Calculated properties

compound	space group	case	expt.	functional	remark	result
hafnium oxide	Pca2_1	Sn atom occupying a Hf lattice site	-	HSE06	the host's gap may be too narrow	transition level above valence band (0/-2) 4.53 eV; transition level below conduction band (0/-2) 1.54 eV
zinc-blende CdS	F-43m	interstitial N	-	DD-RSH-CAM	a lower state may be missing; a charge may not be stable; this method missed its lab check	transition level above valence band (+3/+1) 0.11 eV; transition level below conduction band (+3/+1) 2.57 eV
P on Se's site in free-standing monolayer 1T-ZrSe2	-	-	-	r2SCAN+rVV10	a shallow level, mostly set by the cell's size; depends on the cell's size; one charge is never the lowest in HSE06 (negative U); such values missed their lab check	transition level above valence band (0/-1) 0.17 eV; transition level below conduction band (0/-1) 0.67 eV; transition level relative to the vacuum level (0/-1) -5.82 eV
niobium atom replacing platinum in a free-standing 1T-PtSe2 monolayer	-	-	-	r2SCAN+rVV10	such values missed their lab check	transition level above valence band (+1/0) 0.65 eV; transition level below conduction band (+1/0) 0.92 eV; transition level relative to the vacuum level (+1/0) -5.30 eV; transition level above valence band (0/-1) 1.70 eV; transition level below conduction band (0/-1) -0.13 eV; transition level relative to the vacuum level (0/-1) -4.25 eV
an extra Ca atom in amorphous SiO2 of ordinary density, built by bond switching	-	mean over cells' lowest sites	-	PBEsol on r2SCAN geometries	not checked against measurements; the glass is a bond-switching model	transition level above valence band (+2/0) 3.40 eV
fluorine atom replacing sulfur in a free-standing 2H-WS2 monolayer	-	-	-	dielectric-dependent range-separated hybrid r2SCAN	such values missed their lab check	transition level above valence band (+1/0) 1.46 eV; transition level below conduction band (+1/0) 1.46 eV; transition level relative to the vacuum level (+1/0) -4.97 eV; transition level above valence band (0/-1) 2.56 eV; transition level below conduction band (0/-1) 0.37 eV; transition level relative to the vacuum level (0/-1) -3.87 eV
β-silicon nitride	P6_3/m	Ca atom occupying a Si lattice site	-	HSE06	the host's gap may be too narrow	transition level above valence band (0/-1) 1.01 eV; transition level below conduction band (0/-1) 4.76 eV; transition level above valence band (-1/-2) 1.80 eV; transition level below conduction band (-1/-2) 3.97 eV
wurtzite gallium nitride	P6_3mc	Ge atom occupying a N lattice site, spin state with total moment 1 μB for defect charge 0 and 0 μB for defect charge -1	-	DD-r2SCAN	-	transition level above valence band (0/-1) 2.07 eV; transition level below conduction band (0/-1) 1.62 eV
ZB gallium arsenide	-	Se atom occupying an As lattice site	GaAs (F-43m): defect level below the conduction band 0.006 eV (for Se, simple donor)	r2SCAN with HSE06 band edges + a hydrogenic model with r2SCAN's band mass	spin-orbit coupling matters here, and is left out; this method missed its lab check	transition level above valence band (+1/0) 1.35 eV; transition level below conduction band (+1/0) 0.01 eV
F on S's site in free-standing monolayer 1T-HfS2	-	-	-	HSE06	a shallow level, mostly set by the cell's size; depends on the cell's size; such values missed their lab check	transition level above valence band (+1/0) 1.94 eV; transition level below conduction band (+1/0) 0.25 eV; transition level relative to the vacuum level (+1/0) -5.12 eV
ZrO2	P42/nmc	interstitial C	-	HSE06	a lower state may be missing; the host's gap may be too narrow; this method missed its lab check	transition level above valence band (+4/+2) 3.75 eV; transition level below conduction band (+4/+2) 1.99 eV; transition level above valence band (+2/0) 4.04 eV; transition level below conduction band (+2/0) 1.70 eV
hexagonal La2O3	P-3m1	Rh on La's site	-	r2SCAN with HSE06 band edges	less sure for a partly filled d or f shell; r2SCAN misplaces the host's 4f levels; a charge may not be stable; an unsure finite-size correction; the carriers may be the host's own; the host's gap may be too narrow	transition level above valence band (+6/+5) 0.21 eV; transition level below conduction band (+6/+5) 5.07 eV
BN	F-43m	C on N's site, in its lowest form at each charge	-	HSE06	not checked against measurements	transition level above valence band (+1/0) 0.27 eV; pressure coefficient of the transition level's height above the valence band (+1/0) -7 meV/GPa; pressure coefficient of the transition level's depth below the conduction band (+1/0) 10 meV/GPa
ordered Hf0.5Zr0.5O2	Cmmm	In atom occupying a Zr lattice site	-	DD-RSH-CAM	a lower state may be missing; the carriers may be the host's own; a charge may not be stable; this method missed its lab check	transition level above valence band (+1/0) 0.72 eV; transition level below conduction band (+1/0) 5.74 eV
wurtzite aluminum nitride	-	As atom occupying an Al lattice site, lowest-energy configuration for each charge state	-	DD-r2SCAN	not checked against measurements	transition level above valence band (0/-2) 5.12 eV; pressure coefficient of the transition level's height above the valence band (0/-2) 22 meV/GPa; pressure coefficient of the transition level's depth below the conduction band (0/-2) 22 meV/GPa
beta-Ga2O3	C2/m	vacancy of O next to a vacancy of O, on the O site with 3 Ga neighbours at a mean 1.91 Å and the O site with 3 Ga neighbours at a mean 1.87 Å, net spin 0 μB at charge +2 and 1 μB at charge +1	-	DD-r2SCAN	one charge is never the lowest (negative U)	transition level above valence band (+2/+1) 4.17 eV; transition level below conduction band (+2/+1) 1.37 eV
2H-molybdenum disulfide	-	Al interstitial	-	G0W0@r2SCAN + r2SCAN+rVV10 relaxation energies	a charge may not be stable; a lower state may be missing; not converged with the cell's size; not checked against measurements	transition level above valence band (+3/+2) -0.08 eV
K adatom defect in free-standing monolayer MoSe2 (2H phase)	-	-	-	dielectric-dependent range-separated hybrid r2SCAN	depends on the cell's size; such values missed their lab check	transition level above valence band (+1/0) 1.78 eV; transition level below conduction band (+1/0) 0.66 eV; transition level relative to the vacuum level (+1/0) -4.21 eV
θ-alumina	-	oxygen divacancy, lowest-energy configuration for each charge state	-	r²SCAN	its two charges lie on unlike sites or axes; not checked against measurements	transition level above valence band (+2/0) 2.58 eV; pressure coefficient of the transition level's height above the valence band (+2/0) -17 meV/GPa; pressure coefficient of the transition level's depth below the conduction band (+2/0) 62 meV/GPa
zinc-blende SiGe	F-43m	interstitial B, an ordered alloy, in its lowest form at each charge	-	HSE06	not checked against measurements	transition level above valence band (+1/-1) 0.65 eV; pressure coefficient of the transition level's height above the valence band (+1/-1) 7 meV/GPa; pressure coefficient of the transition level's depth below the conduction band (+1/-1) -25 meV/GPa
zircon-type hafnium silicate	-	Ge atom occupying a Hf lattice site, lowest-energy configuration for each charge state	-	DD-r2SCAN	not checked against measurements	transition level above valence band (+1/0) 1.26 eV; pressure coefficient of the transition level's height above the valence band (+1/0) -9 meV/GPa; pressure coefficient of the transition level's depth below the conduction band (+1/0) 33 meV/GPa
ordered In0.125Al0.875N	Cm	Au atom occupying an Al lattice site, alloy with ordered site occupancy, 4b crystallographic site with 4 adjacent nitrogen atoms, 1.90 Å away on average	-	G0W0@r2SCAN + r2SCAN relaxation energies	spin-orbit coupling matters here, and is left out; less sure for a partly filled d or f shell; a lower state may be missing; the host's gap may be too narrow; not converged with the cell's size; not checked against measurements	transition level above valence band (0/-1) 1.97 eV
MgAl2O4 spinel	Fd-3m	Na on Mg's site	-	DD-RSH-CAM	a lower state may be missing; the carriers may be the host's own; a charge may not be stable; the host's gap may be too wide; this method missed its lab check	transition level above valence band (+1/0) 2.08 eV; transition level below conduction band (+1/0) 7.16 eV
rhombohedral BaTiO3	R3m	Cr on Ba's site	-	r2SCAN with HSE06 band edges	less sure for a partly filled d or f shell; the host's gap is unsure; this method missed its lab check	transition level above valence band (+4/+3) 0.61 eV; transition level below conduction band (+4/+3) 3.35 eV; transition level above valence band (+3/+1) 1.68 eV; transition level below conduction band (+3/+1) 2.28 eV; transition level above valence band (+1/0) 2.79 eV; transition level below conduction band (+1/0) 1.17 eV